Simulation summary

WO3 in P21/c, Br-for-O substitution, 4e Wyckoff site, 2 W neighbours, mean distance 1.97 Å by r2SCAN meta-GGA => QTAIM charge of the Br atom with the defect in the +5 charge state 1.25 e, QTAIM charge of the Br atom with the defect in the +3 charge state 0.41 e, QTAIM charge of the Br atom with the defect in the +1 charge state -0.41 e